First-principles data

N on O's site in amorphous InGaZnO4 (cooled at 3 K/ps), charge 0, with N bonded to Ga at 1.93 Å, Ga at 1.95 Å, Ga at 2.00 Å by r²SCAN (remark: a learned potential made the glass) -> Bader charge of that N -1.18 e
N-doped amorphous In-Zn-O (one N_O, In:Zn = 1:2), charge 0, with N bonded to Zn at 1.96 Å, Zn at 2.02 Å, In at 2.10 Å, In at 2.48 Å by r²SCAN (remark: a learned potential made the glass) -> Bader charge of that N -1.18 e
N on O's site in amorphous In-Ga oxide (In:Ga = 1:2), charge 0, with N bonded to Ga at 1.95 Å, In at 2.07 Å, In at 2.13 Å by r²SCAN (remark: a learned potential made the glass; a lower form of another sort isn't counted; the holes would rather be in the valence band) -> Bader charge of that N -1.21 e
N on O's site in amorphous In-Ga-Zn oxide (In:Ga:Zn = 2:1:2), charge 0, with N bonded to Ga at 1.83 Å, Ga at 1.94 Å, In at 2.17 Å by r²SCAN (remark: a learned potential made the glass) -> Bader charge of that N -1.15 e
substitutional nitrogen impurity (N_O) in amorphous In-Ga-Zn-O of composition In:Ga:Zn = 2:1:1, charge 0, with N bonded to Zn at 1.95 Å, In at 2.09 Å, In at 2.16 Å, In at 2.35 Å by r²SCAN (remark: a learned potential made the glass) -> Bader charge of that N -1.23 e
N-doped amorphous In-Zn-O (one N_O, In:Zn = 5:1), q = 0, bond distances in Å: N-Zn 1.88, N-Zn 1.91, N-In 2.07 by r²SCAN (remark: a learned potential made the glass) -> Bader charge of that N -1.12 e
substitutional nitrogen impurity (N_O) in amorphous In-Ga-Zn-O of composition In:Ga:Zn = 3:1:2, total charge 0, r(N–In) = 2.12 Å, 2.18 Å, 2.22 Å by r²SCAN (remark: a learned potential made the glass) -> Bader charge of that N -1.11 e
N-doped amorphous Ga-Zn-O (one N_O, Ga:Zn = 1:5), q = 0, bond distances in Å: N-Ga 1.87, N-Ga 1.89, N-Zn 1.95 by r²SCAN (remark: a learned potential made the glass) -> Bader charge of that N -1.20 e